formula & case & theory & remark & result \\
\hline
CH3OH* + F* → CH3O* + HF* step on the (100) surface of Ir & - & rev-vdW-DF2 & this method missed its lab check; a lower minimum lies just before the saddle; the top lies below the separated reactants or products & ETS − EIS, with the reactants adsorbed separately as the initial state -0.08 eV \\
reaction MoH2Cp2* + H* → MoHCp2* + H2* on Si-terminated tetragonal MoSi2(112) precovered with 7.3 H per nm² & slab area 1.65 × 10⁻¹⁴ cm² per cell & RPBE//rev-vdW-DF2 & the surface itself rearranges & ETS − EIS, with the reactants adsorbed separately as the initial state 1.06 eV \\
the reaction cyclo[CCH2CH2CHCCH2CHCH]* + O* → cyclo[CCH2CHCHCCH2CHCH]* + OH* on Rh(100) & - & RPBE//rev-vdW-DF2 & - & ETS − EIS, with the reactants adsorbed separately as the initial state 1.19 eV \\
reaction Ru(EtCp)2* + H* → Ru(EtCp)* + EtCpH* on Al/Ru-terminated RuAl(110) & EtCpH: 1-ethylcyclopentadiene & rev-vdW-DF2 & this method missed its lab check; the path may rise further; only an estimate, as no saddle converged & ETS − EIS, with the reactants adsorbed separately as the initial state 2.03 eV \\
reaction MoCp(CO)2(NO)* + H* → Mo(CO)2(NO)* + CpH* on Mo(321) precovered with 10.8 H per nm² & slab area 1.67 × 10⁻¹⁴ cm² per cell & r2SCAN+rVV10//rev-vdW-DF2 & the same calculation in rev-vdW-DF2 missed its lab check on clean surfaces' barriers; an adsorbed state may be short-lived; the layer rearranges into a higher form than its reference, and a lower one may exist; only an estimate, as no saddle converged; further bonds break past the saddle & ETS − EIS, with the reactants adsorbed separately as the initial state 2.82 eV \\
elementary step HI* + Cl* ⟶ HCl* + I* on Cl-precovered Ru(0001) at 5.9 Cl per nm² & slab area 1.02 × 10⁻¹⁴ cm² per cell & RPBE//rev-vdW-DF2 & the barrier may be too low, as DFT didn't follow the whole path; DFT didn't follow the whole path & ETS − EIS, with the reactants adsorbed separately as the initial state 0.77 eV; activation energy of the reverse reaction from the separately adsorbed products 1.31 eV \\
reaction H2* + Cl* -> HCl* + H* on aluminum/iridium-terminated IrAl(110) precovered with 7.8 Cl/nm² & slab area 1.02 × 10⁻¹⁴ cm² per cell & RPBE//rev-vdW-DF2 & the layer rearranges into a higher form than its reference, and a lower one may exist & ETS − EIS, with the reactants adsorbed separately as the initial state 1.24 eV; activation energy of the reverse reaction from the separately adsorbed products 2.20 eV \\
WF6* + Zn* → WF5* + ZnF* step on the (110) surface of W & - & rev-vdW-DF2 & this method missed its lab check; an adsorbed state has a lower form, perhaps behind a barrier; only an estimate, as no saddle converged; further bonds break past the saddle & ETS − EIS, with the reactants adsorbed separately as the initial state 0.07 eV \\
reaction Hf(N(CH3)2)3(NH2)(Cp)* + H* → Hf(N(CH3)2)2(NH2)(Cp)* + HN(CH3)2* on Hf/N-terminated HfN(100) & - & rev-vdW-DF2 & this method missed its lab check; a much lower path may exist & ETS − EIS, with the reactants adsorbed separately as the initial state 1.81 eV \\
surface reaction TiCl(ads) + H(ads) → Ti(ads) + HCl(ads) on Ti5Si3(0001), Si/Ti-terminated & - & r2SCAN+rVV10//rev-vdW-DF2 & the same calculation in rev-vdW-DF2 missed its lab check; run without spin, with rev-vdW-DF2's change with spin added; the program warned about an electronic state; the path's real top is probably higher; probably too high; only an estimate, as no saddle converged & ETS − EIS, with the reactants adsorbed separately as the initial state 3.66 eV \\
reaction ScCp2Cl* + H* → ScCp2* + HCl* on Al/Sc-terminated Al3Sc(111) precovered with 10.3 H per nm² & slab area 2.03 × 10⁻¹⁴ cm² per cell & rev-vdW-DF2 & this method missed its lab check on clean surfaces' barriers; the saddle has no imaginary mode on a rigid slab & ETS − EIS, with the reactants adsorbed separately as the initial state 1.78 eV \\
reaction MoH2Cp2* + H* → MoHCp2* + H2* on Mo/N-terminated β-Mo2N(001) & - & rev-vdW-DF2 & this method missed its lab check; an adsorbate's ring lies on the surface, and has nearly left its metal; only an estimate, as no saddle converged & ETS − EIS, with the reactants adsorbed separately as the initial state 2.42 eV \\